Simulation summary

With DD-r²SCAN, we obtain for a vacancy of Se in zinc-blende ZnSe (F-43m) (net spin 0 μB at charge +2 and 1 μB at charge +1) (remark: one charge is never the lowest (negative U); such values missed their lab check) a lattice relaxation energy in charge state +2, starting from the relaxed structure of charge state +1 of 1.10 eV.